Compound, Space group, System, Method, Result
Sc3OsC4, Immm, -, r2SCAN+rVV10, magnetic moment per atom 0.0 Bohr magnetons per atom
tetragonal Sc₂ZrAg(001) surface, P4/mmm, -, r2SCAN, workfunction 3.9 eV
orthorhombic NaSCN (sodium thiocyanate), Pnma, -, r2SCAN, compression modulus 17 GPa
orthorhombic Zr₃Ni₄Ge₄, Immm, -, r2SCAN, magnetic moment per atom 0.0 Bohr magnetons per atom
orthorhombic Ti₄Mo₂Si₅(110) surface, Ibam, -, r2SCAN, workfunction 4.8 eV
monoclinic HfSe₃ (hafnium triselenide), P2₁/m, -, r2SCAN+rVV10, compression modulus 39 GPa
orthorhombic CsPrHgTe₃, Cmcm, "neutral Hg vacancy, Hg-rich conditions", r2SCAN+rVV10, defect formation energy 1.8 eV
rhombohedral Sc₂HfN₂(011̄5) surface, R3̄m, -, r2SCAN, surface energy per unit area 1.5 J/m²
Mn3FeGe2, Amm2, -, r2SCAN+rVV10, shear modulus of elasticity 54 GPa; Young's modulus E 138 GPa
Sr3(BO3)P, P63/mmc, -, r2SCAN, formation energy per atom -2.6 eV/atom
rhombohedral ordered Sr₀.₈Ca₀.₂Cl₂, R3̄m, -, "derived from HSE06, and from the study of self-trapping (r2SCAN, with the carrier's self-interaction removed), with any spin-orbit correction", calculated E_g (incl. any SOC shift) − STH level depth 3.37 eV
orthorhombic BaVN₂, Cmce, -, r2SCAN, formation energy per atom -1.3 eV/atom
Cu2Ni3Se8, R-3m, -, r2SCAN+rVV10, formation energy per atom -0.2 eV/atom
rhombohedral Cs₆OBr₄, R3̄c, -, r2SCAN, density ρ 3.93 g/cm3; energy above the lowest-energy combination of other phases -6 meV per atom; atomisation energy per atom 2.92 eV/atom
tetragonal ordered MgTe₀.₈S₀.₂, I4̄m2, "neutral S vacancy, S-rich conditions", r2SCAN+rVV10, defect formation energy 4.7 eV
orthorhombic Ca₂ZnO₃(110) surface, Cmc2₁, -, r2SCAN, surface energy per unit area 0.9 J/m²